Calculated properties

Compound  Symmetry  Method  Result
Y$_4$ZnTe$_3$  Cmmm  r²SCAN+rVV10  states at the Fermi level 0.33 per eV per atom
Zn$_2$Ti$_3$O$_8$  R-3m  HSE  calculated least direct gap 3.80 eV; calculated band gap with spin-orbit coupling 3.60 eV
Sc$_3$AlO$_6$  Cmc2$_1$  r²SCAN  elastic constant (C44) 66.8 GPa; elastic constant (C55) 65.9 GPa; elastic constant (C66) 34.9 GPa
Ag$_2$SnTe$_3$  Imm2  r²SCAN+rVV10  sunlight absorbed by an opaque piece 69 %; daylight through a 10 nm film 57 %; width of hyperbolic range 0.00 eV; mean interband ε2 from 800 to 2500 nm 7.4
Cs$_2$TeO$_3$  P321  HSE  calculated least direct gap 4.86 eV; calculated band gap with spin-orbit coupling 4.69 eV; calculated least direct gap with spin-orbit coupling 4.86 eV
Zr$_3$Co$_2$In$_2$  Cmmm  r²SCAN  net magnetic moment 0.00 μB/atom
VMnRu  I4mm  r²SCAN  quadrupole coupling size (Mn) 11.5 MHz; highest NQR line (Mn) 3.46 MHz; field gradient Vzz (Ru) -1.96 ×10²¹ V/m²; field gradient's asymmetry (Ru) 0.00; quadrupole coupling size (Ru) 21.8 MHz; highest NQR line (Ru) 6.53 MHz
BaSr3I8  R-3m  r²SCAN+rVV10  mean Bader basin volume (Ba) 29.3 Å³; mean Bader basin volume (Sr) 20.8 Å³; mean Bader basin volume (I) 57.0 Å³